## Pb<sub>4</sub>HgS<sub>3</sub>Se<sub>2</sub> in R3m, no. 160
MACE-MPA-0 (machine-learned potential) results
average volume per atom: 27 A^3/atom

## TiMoC in R-3m, no. 166
SevenNet-0 (machine-learned potential) results
formation energy from the elements: -0.5 eV/atom

## Rb2AgAuTe2 in P-6m2
GGA-PBEsol results
average volume per atom: 33 A^3/atom

## BaCoIrO<sub>6</sub> in P312, no. 149
DFT-LDA results
isotropic aggregate V<sub>P</sub>: 4.907 km/s
polycrystalline transverse sound velocity: 2.419 km/s
Debye temperature derived from elastic moduli: 340.3 K

## Rb<sub>2</sub>GeF<sub>4</sub>Br<sub>2</sub> in I4/mmm, no. 139, +2.25% biaxial strain in the (100) plane, other dimensions held
B3PW91 results
calculated lowest direct bandgap: 5.777 eV

## CdAs<sub>2</sub> in I4<sub>1</sub>22, no. 98, -0.8% uniaxial strain along [001]
r²SCAN results
remark: without LO-TO splitting
highest Γ-point phonon frequency: 256 1/cm

## α-Zn<sub>2</sub>V<sub>2</sub>O<sub>7</sub>, +1.5% shear strain between [010] and [100]
HSE results
calculated energy band gap: 4.0 eV

## β-Nb<sub>2</sub>N
r²SCAN results
room-temperature resistivity: 33 uOhm cm
lab value: Nb2N (β, hexagonal close-packed, P63/mmc): resistivity 142 μΩ cm